Computed values

* Sr₂LaFeO₆ (space group Fm3̄m): EV93 (remark: not the ground state) net magnetic moment μ 0.30 μB per atom
* Co2PtNiAl2 (space group P-4m2): DFT (PBEsol) (remark: doubtful) net magnetic moment μ 0.27 μB per atom
* CdNiC2O6 (space group R-3), +1% biaxial strain in the (0001) plane: r²SCAN+rVV10 net magnetic moment μ 0.20 μB per atom
* MnSn (space group P2₁3): DFT-LDA net magnetic moment μ 1.60 μB per atom
* PuCl3 (space group P63/m), +4.5% biaxial strain in the (0001) plane, other dimensions held: r2SCAN meta-GGA net magnetic moment μ 1.25 μB per atom
* Cs₂NaFeCl₆ double perovskite: DFT-LDA net magnetic moment μ 0.50 μB per atom
* Hf₂Mn₃Fe (space group R3̄m), +1% [0001] uniaxial strain: r2SCAN meta-GGA net magnetic moment μ 0.91 μB per atom
* InMnP (space group P4/nmm), using the MgMnP cell parameters: PBEsol+SOC net magnetic moment μ 0.29 μB per atom